First-principles data

optB88-vdW//r2SCAN+rVV10 run on clean a-HfO₂ surface, reaction Hf(NMe2)4 → Hf(NMe2)3* + NMe2* (Hf(NMe2)4 = tetrakis(dimethylamido)hafnium) at a full inhibitor layer of aniline (bound by aniline → C6H6N* + H*; 1.7 per nm²), less one molecule per cell,, 1.19 nm² cell (remark: not checked against measurements; from a constrained structure, not a true saddle; one patch of a glass that a learned potential made; the constraint may raise the top; the reference layer relaxed to a lower form) finished: transition-state energy (relative to the separated reactants) = -2.13 eV, activation barrier (from the adsorbed state) = 0.86 eV, shift of the transition-state energy by the inhibitor (inhibited less uninhibited surface, each at its best site) = 1.21 eV